Formula  Space group  Theory  Bulk modulus [GPa]
orthorhombic ordered Zr1.5Ti0.5TaGe2  Amm2, #38  r2SCAN  157
cubic MgZrPtPd  F-43m, #216  EAM (force field)  165
monoclinic In6TeS3Se2  Cm, #8  PET-OMAD-S+D3(BJ) (machine-learned potential)  34
cubic ordered AgTa0.75Nb0.25O3  Im-3m, #229  PBEsol  218
CsLiTeBr5Cl  P1  PBEsol  12
trigonal Ba2PdSn6  P-3m1, #164  PBEsol  44
monoclinic Sn2Ge2Si9C  Cm, #8  r2SCAN  85
Nb5WMn4  P4/mmm  SevenNet-0 (machine-learned potential)  227